Formula, Case, Theory, Remark, Isotropic hyperfine constant a(²⁹Si) [MHz], Silicon-29 dipolar hyperfine coupling constant (A∥ − A_iso)/2 [MHz]
silicon, "point defect V_Si, charge -1, spin 1/2, about C2v symmetry, nucleus: Si with 3 Si at 2.35 to 2.40 Å, with the most spin, mean of 2 alike", DD-PBE0 on HSE06 geometries, not the lowest state that a search found; the ground state is unsure; the isotropic part lacks core polarization, -337, -22.7